Simulation summary

We ran r²SCAN on YSr2NaSe4 in Cmmm and found that its D_calc is 4.37 g/cm3, its formation energy ΔE_cp relative to the most competing phases is 22 meV/atom and its cohesive energy of the solid is 4.53 eV/atom.
We ran r2SCAN+rVV10 on CoSbS3 in Pnma and found that its D_calc is 5.00 g/cm3, its formation energy ΔE_cp relative to the most competing phases is 27 meV/atom and its cohesive energy of the solid is 3.81 eV/atom.
We ran r2SCAN+rVV10 on CuLaOSe in P4/nmm and found that its D_calc is 6.92 g/cm3, its formation energy ΔE_cp relative to the most competing phases is -48 meV/atom and its cohesive energy of the solid is 5.73 eV/atom.
When LiSrF3 in Pm-3m is calculated with r²SCAN, the D_calc is 4.53 g/cm3, the formation energy ΔE_cp relative to the most competing phases is 43 meV/atom and the cohesive energy of the solid is 4.97 eV/atom.